First-principles data

r2SCAN meta-GGA run on Tl-doped 3C-SiC (F-43m) with 3.12% of the C sites substituted (1.5×10²¹ cm⁻³), regularly spaced neutral dopants, constrained to the pristine r2SCAN cell, no SO coupling (remark: not checked against measurements) finished: magnetic moment per dopant = 1.05 μB, magnetic moment on Tl = 0.22 μB, magnetic moment on Tl's neighbors = 0.19 μB
TASK on r²SCAN geometries run on CdTe:In (F-43m, N_In = 2.3×10²⁰ cm⁻³, 1.56% of Cd sites), neutral dopant repeated periodically, cell clamped at the dopant-free r2SCAN+rVV10 lattice, SO coupling ignored (remark: not checked against measurements; its carriers are neither clearly free nor bound) finished: magnetic moment per dopant = 0.93 μB, magnetic moment on In = 0.16 μB, magnetic moment on In's neighbors = 0.31 μB